Within LDA on PBEsol geometries, randomly placed Al atoms on W sites in W2N (space group I41/amd) (3.1 per 100 lattice sites, or 5% of the W sites) is found to have an electronic density of states at the Fermi energy, N(EF) of 0.50 states/(eV atom).
A free-standing 0.75 nm diameter [111] nanowire of Al (space group Fm-3m, #225) (19 atoms in one repeat length) was studied in r2SCAN, where its electronic density of states at the Fermi energy, N(EF) equals 0.275 states/(eV atom).
A free-standing 0.81 nm diameter [110] nanowire of ZrN (space group Fm-3m, #225) (Zr7N7 per period, 14 atoms in total) was studied in r2SCAN (remark: magnetic here, unlike the bulk, perhaps spuriously; a lower magnetic state may have been missed), where its electronic density of states at the Fermi energy, N(EF) equals 0.206 states/(eV atom).
Within PBEsol on rescaled r2SCAN geometries, a free-standing 1.18 nm thick (001) film of NbAs (space group I41md, #109) (8 atomic planes, top and bottom surfaces differ, upper one terminated by Nb) is found to have an electronic density of states at the Fermi energy, N(EF) of 0.630 states/(eV atom).
Within RPBE on rescaled r2SCAN geometries, a free-standing 1.02 nm thick (100) film of RuSi (space group Pm-3m, #221) (7 atomic layers, symmetric Si termination) (remark: functionals differ widely on its moments) is found to have an electronic density of states at the Fermi energy, N(EF) of 0.656 states/(eV atom).
Within PBEsol on rescaled r2SCAN geometries, a free-standing 1.54 nm diameter [2-1-10] nanowire of WC (space group P-6m2, #187) (W26C26 per period, 52 atoms in total) (remark: functionals differ widely on its moments; its moments gain little, and may vanish with more k-points) is found to have an electronic density of states at the Fermi energy, N(EF) of 0.360 states/(eV atom).
Within PBEsol, antisite disorder in Al6Re (space group Cmcm, #63) (long-range order parameter S = 0.00, with 1 fully ordered and 0 fully disordered) (remark: the perfect host distorts too; the lattice partly rebuilt itself on relaxing; a cell changed shape, which a film might not allow; not fully relaxed) is found to have an electronic density of states at the Fermi energy, N(EF) of 0.39 states/(eV atom) and an energy per atom relative to the perfect crystal of 0.171 eV atom⁻¹.
Within RPBE on rescaled r2SCAN geometries, a free-standing 0.5 nm thick (111) film of TiSi2 (space group Fddd, #70) (a < b < c, 8 atomic layers thick, both surfaces Si-terminated, cut 0.28 Å above the next Si plane) (remark: partly reconstructed from the ideal cut) is found to have an electronic density of states at the Fermi energy, N(EF) of 0.481 states/(eV atom).
A free-standing 0.96 nm diameter [100] nanowire of IrAl (space group Pm-3m) (16 atoms per repeat, as Al8Ir8) was studied in PBEsol + non-self-consistent spin-orbit coupling on rescaled r2SCAN geometries, where its electronic density of states at the Fermi energy, N(EF) equals 0.408 states/(eV atom).
Within PBEsol, randomly placed W vacancies in W5Si3 (space group I4/mcm) (6.2 per 100 lattice sites, or 10% of the W sites) is found to have an electronic density of states at the Fermi energy, N(EF) of 0.49 states/(eV atom).
Within LDA on PBEsol geometries, randomly placed C atoms on N sites in TaN (space group P-6m2, #187) (5.9 defects per 100 lattice sites, i.e. 12% of the N sublattice) is found to have an electronic density of states at the Fermi energy, N(EF) of 0.31 states/(eV atom).
Within PBEsol + non-self-consistent spin-orbit coupling on rescaled r2SCAN geometries, a free-standing 1.12 nm thick (111) film of RhAl (space group Pm-3m, #221) (13 atomic layers, symmetric Al termination) is found to have an electronic density of states at the Fermi energy, N(EF) of 0.479 states/(eV atom).
A free-standing 0.99 nm thick (110) film of CuAl2 (space group I4/mcm, #140) (9 atomic planes, both surfaces truncated at the Al plane 1.35 Å above the next Al plane, ordered array of 4.9 N adatoms per nm² on the upper surface) was studied in RPBE on rescaled r2SCAN geometries, where its electronic density of states D(EF) per atom of the conducting material equals 0.364 states/(eV atom).
Within PBEsol on rescaled r2SCAN geometries, a free-standing 3.07 nm thick (111) film of Al3Sc (space group Pm-3m, #221) (13-atomic-layer-thick film) is found to have an electronic density of states at the Fermi energy, N(EF) of 0.343 states/(eV atom).
Within r2SCAN on rescaled PBEsol geometries, a free-standing 2.2 nm thick (111) film of Co (space group Fm-3m, #225) (11-atomic-layer-thick film) is found to have an electronic density of states at the Fermi energy, N(EF) of 0.665 states/(eV atom).
Within PBEsol on rescaled r2SCAN geometries, a free-standing 1.78 nm thick (111) film of Ir (space group Fm-3m, #225) (8 atomic layers thick, top surface covered by an ordered oxygen overlayer at 7.8 atoms nm⁻²) is found to have an electronic density of states D(EF) per atom of the conducting material of 1.04 states/(eV atom).
Antisite disorder in Cu3Al (space group Pmmn, #59) (long-range order parameter S = 0.00, with 1 fully ordered and 0 fully disordered) was studied in LDA on PBEsol geometries, where its electronic density of states at the Fermi energy, N(EF) equals 0.30 states/(eV atom) and its energy per atom relative to the perfect crystal equals 0.075 eV atom⁻¹.
A free-standing 0.9 nm thick (111) film of Pt (space group Fm-3m, #225) (4-atomic-layer-thick film) was studied in PBEsol + non-self-consistent spin-orbit coupling, where its electronic density of states at the Fermi energy, N(EF) equals 2.11 states/(eV atom).
Within LDA on PBEsol geometries, amorphous RhSi (melt-quenched) (remark: not fully relaxed; a learned potential made the glass) is found to have a D(EF) of 0.33 states/(eV atom) and an energy above the Pnma crystal of 0.226 eV/atom.
Within LDA on PBEsol geometries, antisite disorder in RuAl (space group Pm-3m, #221) (long-range order parameter S = 0.75, with 1 fully ordered and 0 fully disordered) (remark: run without spin, though such a defect may be magnetic) is found to have an electronic density of states at the Fermi energy, N(EF) of 0.61 states/(eV atom) and an energy per atom relative to the perfect crystal of 0.132 eV atom⁻¹.
Within PBEsol + non-self-consistent spin-orbit coupling on rescaled r2SCAN geometries, a free-standing 0.77 nm diameter [001] nanowire of MoSi2 (space group I4/mmm, #139) (Mo9Si18 per period, 27 atoms in total) is found to have an electronic density of states at the Fermi energy, N(EF) of 0.518 states/(eV atom).
Within PBEsol, randomly placed Ta vacancies in TaSi2 (space group P6222, #180) (12.2 defects per 100 lattice sites, i.e. 37% of the Ta sublattice) is found to have an electronic density of states at the Fermi energy, N(EF) of 0.35 states/(eV atom).
Within PBEsol, randomly placed Ti atoms on Hf sites in HfN (space group Fm-3m, #225) (12.0 defects per 100 lattice sites, i.e. 24% of the Hf sublattice) is found to have an electronic density of states at the Fermi energy, N(EF) of 0.34 states/(eV atom).
A free-standing 1.01 nm diameter [100] nanowire of TaAs (space group I41md) (16 atoms per repeat, as Ta8As8) was studied in PBEsol + non-self-consistent spin-orbit coupling on rescaled r2SCAN geometries (remark: partly reconstructed from the ideal cut), where its electronic density of states at the Fermi energy, N(EF) equals 0.583 states/(eV atom).
Within PBEsol, randomly placed interstitial O atoms in Ni2Si (space group Pnma) (12.0 per 100 lattice sites) (remark: a cell changed shape, which a film might not allow; not fully relaxed) is found to have an electronic density of states at the Fermi energy, N(EF) of 0.39 states/(eV atom).
Randomly placed interstitial C atoms in CoSi2 (space group Fm-3m, #225) (2.9 per 100 host sites, initial site from a DFT search) was studied in PBEsol (remark: the interstitials may not be on their most stable site), where its electronic density of states at the Fermi energy, N(EF) equals 0.30 states/(eV atom).
Randomly placed Al vacancies in Pd2Al3 (space group P-3m1) (6.0 per 100 lattice sites, or 10% of the Al sites) was studied in r2SCAN on PBEsol geometries, where its electronic density of states at the Fermi energy, N(EF) equals 0.29 states/(eV atom).
Within r2SCAN, a free-standing 1.83 nm thick (111) film of TiN (space group Fm-3m, #225) (15 atomic layers, symmetric Ti termination) (remark: magnetic here, unlike the bulk, perhaps spuriously) is found to have an electronic density of states at the Fermi energy, N(EF) of 0.399 states/(eV atom).
A free-standing 1.12 nm thick (100) film of PtSi (space group Pnma, #62) (16-atomic-layer slab, Si-terminated on both sides, unrelaxed spacing of 0.96 Å to the subsurface Pt layer) was studied in PBEsol on rescaled r2SCAN geometries, where its electronic density of states at the Fermi energy, N(EF) equals 0.200 states/(eV atom).
Within RPBE on rescaled r2SCAN geometries, a free-standing 3.04 nm thick (100) film of Cu (space group Fm-3m, #225) (17-atomic-layer-thick film) is found to have an electronic density of states at the Fermi energy, N(EF) of 0.315 states/(eV atom).
Within PBEsol on rescaled r2SCAN geometries, a free-standing 0.4 nm thick (010) film of Ru2Si (space group Pnma, #62) (2-atomic-layer-thick film) is found to have an electronic density of states at the Fermi energy, N(EF) of 0.698 states/(eV atom).
Randomly placed Al vacancies in Al3Zr (space group Pm-3m, #221) (5.8 defects per 100 lattice sites, i.e. 8% of the Al sublattice) was studied in PBEsol, where its electronic density of states at the Fermi energy, N(EF) equals 0.31 states/(eV atom).